Calculated properties

Crystal	System	Method	Mo-I distance (breaking bond) [Å]	Mo-I Mayer bond order (breaking bond)	Si-Si distance (breaking bond) [Å]	Si-Si Mayer bond order (breaking bond)	Mo-Si distance (forming bond) [Å]	Mo-Si Mayer bond order (forming bond)
transition state for formation of MoO₂(SiCl₃)I and SiCl₃I from MoO₂I₂ and Si₂Cl₆ by homogeneous vapor-phase silylation	singlet path	ωB97X-D3(BJ)	2.80	0.71	2.64	0.54	2.84	0.34